Computed values

BaGaS₄Sb (P2₁/m) by DFT-HSE06 → calculated largest energy gap near the Fermi level 2.886 eV, calculated occupied-unoccupied gap 2.886 eV